Formula  Case  Functional  Remark  Ground-state QTAIM charge of Al [e]  Change in the atom's electron count on creating its core hole, for bands within about 1 eV of the Fermi level
amorphous Al2O3 film with TaN(001) top and bottom electrodes  Al atom (bonded to 5 O at 1.76 to 2.12 Å; 5.0 Å into the amorphous Al2O3 from the electrode's outer plane) in a stack  r2SCAN  one small model of the interface; the stack has a lower, rebuilt form  2.59  0.04